Simulation summary

PBEsol predicts that KFeCl3 in Pnma (+0.75% biaxial strain in the (010) plane) has a longest distance from K to its first shell of neighbours of 3.351 Å and a strain normal to the (010) plane of -0.420 %.